When rhombohedral CdO4Zn3 in R-3m is calculated with PBEsol, the E_form is -1.26 eV/atom.
When La8Al2Sb2SeS3 in C2/m is calculated with HSE06, the E_form is -1.55 eV/atom.
When Ga2Al6As6BiSb in Cm is calculated with r2SCAN, the E_form is -0.41 eV/atom.
We ran PET-OMAD-S (machine-learned potential) on orthorhombic Mo2TaW in Immm and found that its E_form is -0.08 eV/atom.
We ran HSE06 on SnSi3C in Imm2 (remark: doubtful: it includes the strain energy of another functional's geometry) and found that its E_form is 0.41 eV/atom.
When triclinic As6BaGe7P6 in P-1 is calculated with r2SCAN, the E_form is -0.20 eV/atom.
When hexagonal BaO3Pd in P6_3mc is calculated with SevenNet-0 (machine-learned potential), the E_form is -1.43 eV/atom.
We ran HSE06 on a sheet of SnGeTe3 in P-31m (1 layer) (remark: doubtful: it includes the strain energy of another functional's geometry) and found that its E_form is -0.14 eV/atom.
When MgCu2In in Fm-3m is calculated with MS-PBEl (remark: doubtful: it includes the strain energy of another functional's geometry), the E_form is -0.11 eV/atom.
When tetragonal Si2VZr2 in P4/mbm is calculated with SOGGA (remark: doubtful: it includes the strain energy of another functional's geometry), the E_form is -0.87 eV/atom.
We ran r2SCAN on monoclinic Al4Co6Ga2InZn in C2/m and found that its E_form is -0.21 eV/atom.
We ran HSE06 on monoclinic CSi2Sn in P2/m (remark: doubtful: it includes the strain energy of another functional's geometry) and found that its E_form is 0.47 eV/atom.
When orthorhombic As3Au8Cs2PRb2 in C222 is calculated with PBEsol, the E_form is -0.30 eV/atom.
We ran PBEsol on orthorhombic Cu2NiSc3 in Cmmm and found that its E_form is -0.35 eV/atom.
When trigonal BaGa2Ge2 in P-3m1 is calculated with HSE06 (remark: doubtful: it includes the strain energy of another functional's geometry), the E_form is -0.37 eV/atom.
We ran r2SCAN+D3(BJ) on a sheet of Ga3SeS2 in Cm (1 layer) and found that its E_form is -0.72 eV/atom.